DFT results

At the PET-OMat-S (machine-learned potential) level, triclinic CdInAlSe3Te [P1] shows a bulk modulus K of 27 GPa.
According to PBEsol, tetragonal intermetallic Sc3Pd2Zn [P4/mmm] has a bulk modulus K of 107 GPa.
According to vdW-DF2, cubic intermetallic Mg2HgSn [Fm-3m] has a bulk modulus K of 33 GPa.
At the PBEsol level, monoclinic intermetallic FeIr3 [P2/m] shows a bulk modulus K of 315 GPa.
At the HISS level, orthorhombic LaGaTe2 (lanthanum gallium telluride) [Pmc21] shows a bulk modulus K of 53 GPa.
At the MACE-MPA-0 (machine-learned potential) level, rhombohedral Hf2OSe [R3m] shows a bulk modulus K of 163 GPa.
According to HSE06, tetragonal intermetallic BaAgSn [P4/nmm] has a bulk modulus K of 34 GPa.
According to PBEsol, tetragonal ZnAlBSe4 [I-4] has a bulk modulus K of 54 GPa.
According to PBEsol, trigonal Hg3S2Se [P31m] has a bulk modulus K of 57 GPa.
At the MACE-MPA-0 (machine-learned potential) level, AlPOTeSe2 [P1] shows a bulk modulus K of 23 GPa.
At the PBEsol level, trigonal Cd2Cu4S3Se3 [P3m1] shows a bulk modulus K of 73 GPa.
According to PBEsol, Ga2AlP2As [I-4m2] has a bulk modulus K of 81 GPa.
At the PBEsol level, ScRhTe [F-43m] shows a bulk modulus K of 125 GPa.
At the LDA level, cubic CoSnSi (cobalt tin silicide) [F-43m] shows a bulk modulus K of 136 GPa.
At the PBEsol level, tetragonal VW2TiSi8 (vanadium tungsten titanium silicide) [P4/mmm] shows a bulk modulus K of 197 GPa.
At the PBEsol level, MgHfF6 [C2/m] shows a bulk modulus K of 62 GPa.
According to PET-MAD-S 1.6 (machine-learned potential), cubic intermetallic BaSrGa [F-43m] has a bulk modulus K of 16 GPa.
At the PBEsol level, hexagonal Ba7SrO8 (barium strontium oxide) [P-6m2] shows a bulk modulus K of 78 GPa.
According to HSE06, hexagonal LuCuSi (lutetium copper silicide) [P63mc] has a bulk modulus K of 98 GPa.
At the rVV10 level, trigonal HfSnSe3Te [P3m1] shows a bulk modulus K of 33 GPa.
According to vdW-DF-C09, Li2ZnSnS4 [I-42m] has a bulk modulus K of 47 GPa.
According to PBEsol, B2 caesium iodide (pressure: 1 GPa) has a bulk modulus K of 18 GPa. In the lab, CsI (Pm-3m) at ambient pressure shows a bulk modulus of 12.5 GPa (piston volume).
At the PET-MAD-S 1.6 (machine-learned potential) level, trigonal Ga4In2As5Sb [P3m1] shows a bulk modulus K of 57 GPa.
At the rVV10 level, trigonal Zr2SSeTe2 [P3m1] shows a bulk modulus K of 31 GPa.
According to PET-MAD-S 1.6 (machine-learned potential), trigonal intermetallic MgLaAg2Ga2 [P-3m1] has a bulk modulus K of 70 GPa.
At the LDA level, hexagonal GaAlTe2 (gallium aluminum telluride) [P-6m2] shows a bulk modulus K of 27 GPa.
According to PET-OMat-S (machine-learned potential), BaAgAu2Ga [I-4m2] has a bulk modulus K of 57 GPa.
According to r2SCAN, Ti5Ni3 [P4/mmm] has a bulk modulus K of 152 GPa.
At the r2SCAN level, WC-type ZrSe [P-6m2] shows a bulk modulus K of 126 GPa.
According to MACE-MPA-0 (machine-learned potential), rhombohedral Pb7Se4Te3 [R3m] has a bulk modulus K of 41 GPa.
At the MACE-MPA-0 (machine-learned potential) level, tetragonal intermetallic TaRhNiMn [I-4m2] (remark: not the ground state) shows a bulk modulus K of 179 GPa.
According to PBEsol, In3GaS3Se3 [R3] has a bulk modulus K of 73 GPa.